Simulation summary

We ran vdW-DF2 on PbGe₃SSe₃ (Cm) (ε_[010] = -1.5%, uniaxial) and found that its energy relative to the unstrained cell is 0.851 meV/atom and its uniaxial stress, positive in tension is -0.620 GPa.

We ran r2SCAN meta-GGA on AlCu₃ (P6₃/mmc) (-2.25% biaxial strain parallel to (10-10)) and found that its density of states within about 0.2 eV of the Fermi level is 0.292 states/eV per atom and its mean in-plane stress, positive in tension is -6.163 GPa.

When CrGa3 (I4/mmm) is calculated with r2SCAN+rVV10 (remark: not the ground state; doubtful: it includes the strain energy of another functional's geometry), the formation energy is 0.00 eV/atom.

We ran PET-OMat-S (machine-learned potential) on MnNb₃ (P4/nmm) (remark: not the ground state) and found that its bulk modulus is 168 GPa.